Calculated properties

compound, symmetry, case, theory, theoretical smallest direct gap [eV], observed
Cs2NaYCl6, Fm-3m, at 1 GPa, GLLB-SC, 8.665, -
MgCdTe2, P-4m2, -, GW (G0W0 from PBE), 2.501, -
ordered Sn₀.₂₅Si₀.₇₅O₂, Cmmm, +2.4% uniaxial strain along [100], GW (G0W0 from PBE), 5.583, -
MgTiGeO₅, Amm2, -, GLLB-SC, 4.982, -
CaGa₂P₂ (calcium gallium phosphide), P6₃/mmc, -, PW91, 0.662, -
ordered Mg₀.₅Zn₀.₅S, P4̄m2, -, HSE06@PBE, 3.784, -
cubic BaTiO₃, Pm3̄m, -, HSE03, 2.935, "band gap = 3.41 eV (thermal gap from high-temperature equilibrium conductivity (above 600 C), conductivity minimum vs PO2)"
ZrSiO₄, I4₁/amd, +1.5% uniaxial strain along [001], WC, 4.841, -
cubic perovskite KZnF₃, Pm3̄m, -, PW91, 5.215, -
ordered In₀.₅Al₀.₅Sb, P4̄m2, at 8 GPa, GW (G0W0 from LDA), 1.497, -
defect chalcopyrite CdGa₂Se₄, -, "-3% biaxial strain in the (001) plane, other dimensions held", PBEsol+D3(BJ), 1.448, "unstrained CdGa2Se4 (thiogallate, I-4): smallest direct gap = 2.32 eV (300 K, allowed transition, optical)"
ordered Hf₀.₄Zr₀.₆O₂, C2/m, -, PBE0@PBE, 6.282, -
InGaO₃ (indium gallium oxide), R3c, +5.4% shear strain between [1-100] and [11-20], PBEsol+D3, 1.646, "unstrained InGaO3 (β-Ga2O3 type, C2/m): band gap = 3.3 eV (approximate)"
SnGe2O6, C2, -2% biaxial strain in the (010) plane, TPSS, 2.710, -
MgGa₂GeN₄, I4̄, +1.5% biaxial strain in the (001) plane, HSE06@PBE, 3.158, -
HfGeO₄, P4̄m2, on the lattice of HfTiO4, DFT-HSE06, 2.320, -